DFT results

Calculations on a titanium substitutional in diamond cubic Si [Fd-3m] (charge -1, spin 1/2, about D2d symmetry, nucleus: Si with 4 Si at 2.36 Å, 6.66 Å from the atom with the most spin, mean of 8 alike) with DD-PBE0 on HSE06 geometries (remark: sensitive to the k-mesh; rough, as it's sensitive to the k-mesh; the isotropic part lacks core polarization) yield an isotropic ²⁹Si hyperfine coupling a of -4.48 MHz and an axial ²⁹Si hyperfine coupling b (A∥ = a + 2b) of -0.06 MHz.